Ni₆SnSb (space group Fm-3m), (1,1) superlattice | DFT-PBEsol | near-Fermi-level density of states (DOS, window half-width ≈ 0.4 eV) 0.627 states/eV per atom